Task: estimate the r2SCAN result for Ca2SF2 (space group P-3m1, trigonal).
Answer: bulk modulus 73 GPa

Q: What does r2SCAN give for the HoNi2B2(010) surface (space group C2/c, monoclinic) (no spin)?
A: The surface energy is 2.17 J/m².

Task: estimate the a calculation of effective masses (r2SCAN on HSE06's structure, without spin-orbit coupling) result for SrB5C2N2H3 (space group Cmc2_1, orthorhombic).
Answer: electron mass in the lightest direction 0.37 mₑ, electron mass in the heaviest direction 1.21 mₑ, density-of-states mass of the electrons 0.97 mₑ, electrons' distance to the next band at their edge 1.28 eV, electrons' least distance to the next band, among the states near their edge 1.04 eV and distance from the electrons' edge to the other spin's 0.00 eV

Task: estimate the r2SCAN+U result for FeVSi2O6 (space group Pbca).
Answer: calculated least direct gap 1.96 eV